Calculated properties

CaPtIn5 in P4/mmm by DFT-r2SCAN -> total DOS at the Fermi energy calculated with SOC 0.33 per eV per atom
NbAs in Cmcm by DFT-r2SCAN -> imaginary part of the interband dielectric function at 0.5 eV 73, imaginary part of the interband dielectric function at 0.75 eV 40, imaginary part of the interband dielectric function at 1 eV 32, imaginary part of the interband dielectric function at 1.25 eV 30, imaginary part of the interband dielectric function at 1.5 eV 24, imaginary part of the interband dielectric function at 2 eV 21